DFT results

Ba2TeF2 (I4/mmm), electrons by r²SCAN + SOC -> thermopower at 600 K for a doping level of 1e+18 cm⁻³ -550 μV K⁻¹, thermopower at 600 K for a doping level of 1e+19 cm⁻³ -354 μV K⁻¹, thermopower at 600 K for a doping level of 1e+20 cm⁻³ -172 μV K⁻¹, thermopower at 600 K for a doping level of 1e+21 cm⁻³ -63 μV K⁻¹
tetragonal ordered Sn0.8Ge0.2Se (I4), electrons by HSE06 + SOC -> thermopower at 600 K for a doping level of 1e+18 cm⁻³ -153 μV K⁻¹, thermopower at 600 K for a doping level of 1e+19 cm⁻³ -303 μV K⁻¹, thermopower at 600 K for a doping level of 1e+20 cm⁻³ -146 μV K⁻¹, thermopower at 600 K for a doping level of 1e+21 cm⁻³ -52 μV K⁻¹
orthorhombic Hf(SO4)2 (Pnma), electrons by HSE06 + SOC -> thermopower at 600 K for a doping level of 1e+18 cm⁻³ -714 μV K⁻¹, thermopower at 600 K for a doping level of 1e+19 cm⁻³ -516 μV K⁻¹, thermopower at 600 K for a doping level of 1e+20 cm⁻³ -318 μV K⁻¹, thermopower at 600 K for a doping level of 1e+21 cm⁻³ -126 μV K⁻¹
Y4Ti3O12 (P-1), holes by r²SCAN + SOC -> thermopower at 600 K for a doping level of 1e+18 cm⁻³ 731 μV K⁻¹, thermopower at 600 K for a doping level of 1e+19 cm⁻³ 533 μV K⁻¹, thermopower at 600 K for a doping level of 1e+20 cm⁻³ 335 μV K⁻¹, thermopower at 600 K for a doping level of 1e+21 cm⁻³ 139 μV K⁻¹
rhombohedral potassium silver arsenide (K3Ag3As2) (R-3m), electrons by HSE06 + SOC -> thermopower at 600 K for a doping level of 1e+18 cm⁻³ -505 μV K⁻¹, thermopower at 600 K for a doping level of 1e+19 cm⁻³ -313 μV K⁻¹, thermopower at 600 K for a doping level of 1e+20 cm⁻³ -161 μV K⁻¹, thermopower at 600 K for a doping level of 1e+21 cm⁻³ -70 μV K⁻¹
monoclinic strontium scandium oxide (Sr2Sc2O5) (C2/m), electrons by r²SCAN + SOC -> thermopower at 600 K for a doping level of 1e+18 cm⁻³ -641 μV K⁻¹, thermopower at 600 K for a doping level of 1e+19 cm⁻³ -443 μV K⁻¹, thermopower at 600 K for a doping level of 1e+20 cm⁻³ -251 μV K⁻¹, thermopower at 600 K for a doping level of 1e+21 cm⁻³ -105 μV K⁻¹
YBiSn2O7 (Imma), holes by HSE06 + SOC -> thermopower at 600 K for a doping level of 1e+18 cm⁻³ 634 μV K⁻¹, thermopower at 600 K for a doping level of 1e+19 cm⁻³ 437 μV K⁻¹, thermopower at 600 K for a doping level of 1e+20 cm⁻³ 246 μV K⁻¹, thermopower at 600 K for a doping level of 1e+21 cm⁻³ 107 μV K⁻¹
monoclinic lanthanum copper selenide (LaCuSe2) (P2_1/c), holes by r²SCAN + SOC -> thermopower at 600 K for a doping level of 1e+18 cm⁻³ 532 μV K⁻¹, thermopower at 600 K for a doping level of 1e+19 cm⁻³ 337 μV K⁻¹, thermopower at 600 K for a doping level of 1e+20 cm⁻³ 168 μV K⁻¹, thermopower at 600 K for a doping level of 1e+21 cm⁻³ 81 μV K⁻¹
LiErS2 (R-3m), holes by r²SCAN + SOC -> thermopower at 600 K for a doping level of 1e+18 cm⁻³ 659 μV K⁻¹, thermopower at 600 K for a doping level of 1e+19 cm⁻³ 461 μV K⁻¹, thermopower at 600 K for a doping level of 1e+20 cm⁻³ 266 μV K⁻¹, thermopower at 600 K for a doping level of 1e+21 cm⁻³ 111 μV K⁻¹
orthorhombic strontium gallium telluride (SrGa2Te4) (Cccm), electrons by HSE06 + SOC -> thermopower at 600 K for a doping level of 1e+18 cm⁻³ -398 μV K⁻¹, thermopower at 600 K for a doping level of 1e+19 cm⁻³ -208 μV K⁻¹, thermopower at 600 K for a doping level of 1e+20 cm⁻³ -68 μV K⁻¹
beta-LiAsSe2, electrons by HSE06 + SOC -> thermopower at 600 K for a doping level of 1e+18 cm⁻³ -583 μV K⁻¹, thermopower at 600 K for a doping level of 1e+19 cm⁻³ -386 μV K⁻¹, thermopower at 600 K for a doping level of 1e+20 cm⁻³ -193 μV K⁻¹, thermopower at 600 K for a doping level of 1e+21 cm⁻³ -58 μV K⁻¹
orthorhombic thallium indium fluoride (TlIn3F10) (Pmma), holes by r²SCAN + SOC (remark: The holes are so heavy that they may hop rather than move in bands, which the calculation assumes) -> thermopower at 600 K for a doping level of 1e+18 cm⁻³ 802 μV K⁻¹, thermopower at 600 K for a doping level of 1e+19 cm⁻³ 604 μV K⁻¹, thermopower at 600 K for a doping level of 1e+20 cm⁻³ 405 μV K⁻¹, thermopower at 600 K for a doping level of 1e+21 cm⁻³ 204 μV K⁻¹